Calculated properties

- silicon carbide (SiC) in No. 186, (0001) stacking fault (4,1), 4H polytype, Zhdanov numbers counted towards the Si face: r2SCAN (remark: not checked against measurements) fault energy per unit area 15.5 mJ/m²
- indium phosphide (InP) in No. 216, hexagonal stacking band of 4 layers on (111), both faces together: r2SCAN (remark: not checked against measurements) fault energy per unit area 41.4 mJ/m², unrelaxed fault energy 42.1 mJ/m²
- zinc telluride (ZnTe) in No. 216, antiphase domain boundary on (110), after sliding sideways from the ideal structure, under 2% tensile biaxial strain in the plane: HSE06 on r2SCAN geometries (remark: not checked against measurements) fault energy per unit area 1176 mJ/m²
- zinc sulfide (ZnS) in No. 216, antiphase domain boundary on (110), after sliding sideways from the ideal structure: HSE06 on r2SCAN geometries (remark: not checked against measurements) fault energy per unit area 2567 mJ/m²
- osmium (Os) in No. 194, (0001) intrinsic stacking fault with ...ABABCACA... stacking, under 2% compressive biaxial strain in the plane: PBEsol on r2SCAN geometries (remark: not checked against measurements) fault energy per unit area 674 mJ/m²
- hafnium (Hf) in No. 194, (0001) intrinsic stacking fault with ...ABABCACA... stacking, under 2% compressive biaxial strain in the plane: LDA on r2SCAN geometries (remark: not checked against measurements) fault energy per unit area 318 mJ/m²
- beryllium oxide (BeO) in No. 186, (101̄0) IDB*, under 3% tensile strain along the plane's normal, counting the work against that constant stress: r2SCAN (remark: not checked against measurements) fault energy per unit area 182 mJ/m²
- gallium nitride (GaN) in No. 186, (0001) intrinsic stacking fault with ...ABABCACA... stacking, under 3% compressive strain along the plane's normal, counting the work against that constant stress: HSE06 on r2SCAN geometries (remark: not checked against measurements) fault energy per unit area 92.5 mJ/m²
- cadmium telluride (CdTe) in No. 216, antiphase domain boundary on (110), after sliding sideways from the ideal structure: PBEsol on r2SCAN geometries (remark: not checked against measurements) fault energy per unit area 891 mJ/m²
- Sc in P63/mmc, coherent twin boundary on (10-11): r2SCAN (remark: not checked against measurements) fault energy per unit area 88.1 mJ/m²
- ZnO in P63mc, I2 stacking fault on (0001): r2SCAN with an RPA correction (remark: the same calculation in r2SCAN missed its lab check) fault energy per unit area 95.7 mJ/m²
- BAs in F-43m, antiphase boundary on (110), after sliding sideways from the ideal structure, under 3% compressive strain along the plane's normal, counting the work against that constant stress: HSE06 on r2SCAN geometries (remark: not checked against measurements) fault energy per unit area 331 mJ/m²
- lead telluride (PbTe) in No. 225, (111) CTB centred on a cation layer: PBEsol on r2SCAN geometries (remark: not checked against measurements) fault energy per unit area 188 mJ/m²
- lead sulfide (PbS) in No. 225, anion-centered coherent twin boundary (CTB) on (111): HSE06 on r2SCAN geometries (remark: not checked against measurements) fault energy per unit area 152 mJ/m²
- the intrinsic stacking fault on (111) in a random zinc-blende Cd0.917Zn0.083Te alloy, without segregation: r2SCAN (remark: this method missed its lab check) SFE 10.0 mJ/m²
- gold (Au) in No. 225, hexagonal stacking band of 4 layers on (111), both faces together: LDA on r2SCAN geometries (remark: not checked against measurements) fault energy per unit area 72.8 mJ/m²
- boron nitride (BN) in No. 216, (111) intrinsic stacking fault, under 3% compressive strain along the plane's normal, counting the work against that constant stress: LDA on r2SCAN geometries (remark: not checked against measurements) fault energy per unit area 329 mJ/m²
- WSi2 in I4/mmm, stacking fault on (110), with a shift of 1/4[1-11], under 3% tensile strain along the plane's normal, counting the work against that constant stress: RPBE on r2SCAN geometries (remark: the same calculation in r2SCAN missed its lab check) fault energy per unit area 511 mJ/m²
- Ag in Fm-3m, intrinsic stacking fault on (111), under 2% tensile biaxial strain in the plane: RPBE on r2SCAN geometries (remark: not checked against measurements) fault energy per unit area 16.1 mJ/m²
- gallium arsenide (GaAs) in No. 216, CTB on (111), a rotation twin, under 2% compressive biaxial strain in the plane: r2SCAN (remark: not checked against measurements) fault energy per unit area 17.8 mJ/m²
- aluminum nitride (AlN) in No. 216, hexagonal stacking band of 4 layers on (111), both faces together: r2SCAN (remark: not checked against measurements) fault energy per unit area -330 mJ/m², unrelaxed fault energy -314 mJ/m²
- gallium phosphide (GaP) in No. 216, antiphase domain boundary on (110), after sliding sideways from the ideal structure: LDA on r2SCAN geometries (remark: not checked against measurements) fault energy per unit area 500 mJ/m²
- rhodium (Rh) in No. 225, extrinsic (extra-plane) stacking fault on (111): RPBE on r2SCAN geometries (remark: not checked against measurements) fault energy per unit area 186 mJ/m²
- indium nitride (InN) in No. 186, (101̄0) IDB*, with 10×10²⁰ free holes per cm³: LDA on r2SCAN geometries (remark: not checked against measurements) fault energy per unit area 227 mJ/m²